First-principles data

V12Pt3Si (Pmmm, #47) was studied in r²SCAN, where its silicon electric field gradient (V_zz) equals -0.78 ×10²¹ V/m² and its quadrupole asymmetry parameter for silicon equals 0.79.

Within r2SCAN+rVV10, GdCuSnTe3 (Cmcm, #63) is found to have a gadolinium electric field gradient (V_zz) of -5.16 ×10²¹ V/m², a quadrupole asymmetry parameter for gadolinium of 0.08, a modulus of the gadolinium nuclear quadrupole coupling e²Qq/h of 158 MHz, a position of the highest-frequency peak in the gadolinium NQR spectrum of 79.3 MHz, a copper electric field gradient (V_zz) of 0.53 ×10²¹ V/m² and a quadrupole asymmetry parameter for copper of 0.29.